Calculations on Mg substituting for Li in Li2SrSnSe4 (space group I-42m) (1 in 8) with PBEsol yield a substitution energy of 0.96 eV.

With GLLB-SC, we obtain for Mg₂Ge₂PSb₂As (space group C2) a m_h* (harmonic average over directions) of 0.204 m_e.

Calculations on the neutral Y vacancy (site 1 of 2) in Y₂Sc₃AlN₆ (space group C2) (supercell size: 48 atoms) with optB86b-vdW (remark: doubtful) yield a total spin magnetic moment of the cell of 1 μB.

With HSE06, we obtain for the neutral Zn vacancy (site 2 of 2) in Cd₃Zn₄Se₇ (space group R3) (pure-element reservoirs, 42-atom supercell) (remark: doubtful: it includes the strain energy of another functional's geometry) a defect formation enthalpy ΔH_f of 4.55 eV.

Calculations on a neutral Mg-on-Zn antisite defect (site 5 of 5) in MgZn₅S₂Se₄ (space group Cm) (pure-element reservoirs, 24-atom supercell) with OFR2 (remark: doubtful: it includes the strain energy of another functional's geometry) yield a defect formation enthalpy ΔH_f of -1.06 eV.

Calculations on neutral F in an interstitial position in MnPbTeO₆ (space group P312) (supercell size: 27 atoms) with r2SCAN+rVV10 (remark: not the ground state) yield a total spin magnetic moment of the cell of 8 μB and a highest spin magnetic moment among all atomic sites of 2.567 μB.

Calculations on KNaPdS₂ (space group Cmc2₁) with r2SCAN-L yield a theoretical smallest valence-to-conduction band gap at the same k-point of 1.666 eV.

Calculations on Au₂GeBi₂ (space group P1̄) with HSE06 yield a theoretical E_gap of 0.00 eV.